Simulation summary

compound  system  method  remark  q (E_VBM ≤ E_F ≤ E_CBM, Si₀.₇₅Ge₀.₂₅) [e]
Si dangling bond (backed by three O) with added NH2 near the interface of SiO2 on Si0.75Ge0.25(110) strained to Si  a-SiO₂ side of interface 2, d = 4.3 Å  HISS  one site in one model; shallow levels aren't counted; a lower structure may be missing  0.00